Simulation summary

Calculations on the transition state of sulfur in-diffusion at the silicon-terminated NbSi2(10-12) surface (between the most favorable on-surface site and the most favorable site in the first 2.15 Å below the surface, 1.0 S atoms/nm²) with rev-vdW-DF2 (remark: rough, as the saddle is mainly a motion of other atoms; the saddle leads to a state with a displaced host atom) yield a lower of the two S vibrational frequencies perpendicular to the path (host atoms fixed) of 245 cm⁻¹ and a S vibrational frequency (higher of two transverse modes, frozen lattice) of 355 cm⁻¹.